Computed values

compound; symmetry; case; functional; remark; result
K2TiN2 (potassium titanium nitride); P-3m1; +2.4% biaxial strain in the (0001) plane; optB86b-vdW; -; average DOS within approximately ±0.2 eV of the Fermi level 0.490 states/eV per atom
CaAuSb; P63mc; +2.4% biaxial strain in the (10-10) plane, other dimensions held; WC; -; "average DOS within approximately ±0.2 eV of the Fermi level 0.046 states/eV per atom; energy difference ΔE with respect to the unstrained lattice 12.17 meV per atom; mean in-plane stress (negative in compression) 3.158 GPa"
ZrNbSi2Bi2; P4mm; +2.4% uniaxial strain along [001], other dimensions held; r²SCAN; doubtful; average DOS within approximately ±0.2 eV of the Fermi level 0.304 states/eV per atom
ZrSnS2Se2; Cm; -; vdW-DF; -; average DOS within approximately ±0.2 eV of the Fermi level 0.171 states/eV per atom